First-principles data

- WMoS2Se2, sheet: optB86b-vdW ionization potential 5.65 eV
- Ge4SeS7, sheet, on the lattice of Sn4SeS7: DFT (PBE) (remark: doubtful) ionization potential 6.54 eV
- MgH$_2$O$_2$, free-standing 2D crystal: DFT (PBE) ionization potential 4.52 eV
- Hf4PtS8TeSe, sheet, +2.25% biaxial strain in its plane: r2SCAN meta-GGA ionization potential 5.57 eV
- Sb2S3, sheet, +2% biaxial strain in its plane: DFT (PBE) ionization potential 6.12 eV
- MoS$_2$ (moly disulfide), free-standing 2D crystal, uniaxial strain of +0.5% parallel to the shortest primitive vector: PBE0@PBE ionization potential 6.47 eV
- AlPS4, sheet, on the lattice of CrPS4: DFT (PBE) ionization potential 6.16 eV
- HfSSe, free-standing 2D crystal: RPBE (remark: doubtful) ionization potential 5.79 eV
- Sn$_2$SSe, free-standing 2D crystal: r2SCAN meta-GGA (remark: doubtful: the k-points may have missed a band edge, or a crossing of bands) ionization potential 4.37 eV
- ZrHfS$_2$Se$_2$, free-standing 2D crystal, both in-plane lattice constants changed by +2%: DFT (PBEsol) ionization potential 5.98 eV
- Ga$_3$P$_2$N, free-standing 2D crystal: DFT (PBE) ionization potential 4.93 eV
- Sb$_2$Se$_3$ (diantimony triselenide), free-standing 2D crystal, both in-plane lattice constants changed by +2%: PBEsol+D3 ionization potential 5.16 eV
- VS$_2$ (vanadium(IV) sulfide), free-standing 2D crystal: PBEsol+U ionization potential 6.32 eV
- PbZnTe2, sheet, +1% biaxial strain in its plane: revPBE+D3(BJ) (remark: doubtful) ionization potential 5.31 eV
- SnSSe, sheet: DFT (PBE) (remark: doubtful) ionization potential 6.07 eV
- MoTe$_2$ (molybdenum(IV) telluride), free-standing 2D crystal, both in-plane lattice constants changed by +1%: MS2 ionization potential 5.04 eV
- GeTe (germanium(II) telluride), free-standing 2D crystal: WC ionization potential 4.09 eV
- Bi$_2$Se$_2$Te, free-standing 2D crystal, both in-plane lattice constants changed by +0.8%: DFT-LDA ionization potential 6.12 eV
- Sc$_2$Se$_2$Te, free-standing 2D crystal, lattice parameters set to Ga$_2$Se$_2$Te values: DFT-LDA ionization potential 5.26 eV
- As1 Bi3 S1 Se1 Te4, 2D sheet, on the lattice of Bi3SbSeSTe4: DFT (PBEsol) (remark: doubtful) ionization potential 5.27 eV
- Al$_2$SeS, free-standing 2D crystal, lattice parameters set to Ga$_2$SeS values: r2SCAN meta-GGA ionization potential 6.15 eV
- MoWS$_2$Te$_2$, free-standing 2D crystal: vdW-DF-cx ionization potential 5.18 eV
- GaIn$_3$S$_4$, free-standing 2D crystal: HSE06@PBE (remark: doubtful) ionization potential 6.88 eV
- CrOBr (chromium oxide bromide), free-standing 2D crystal, both in-plane lattice constants changed by +1.5%: r2SCAN meta-GGA ionization potential 6.04 eV